{"formula": "Li3AgAu2At6", "sg": "P31m", "xc": "r2SCAN meta-GGA", "mean electron effective mass [m_e]": 0.10}
{"formula": "RbNaCdS2", "sg": "I-4m2", "xc": "TASK", "mean electron effective mass [m_e]": 0.37}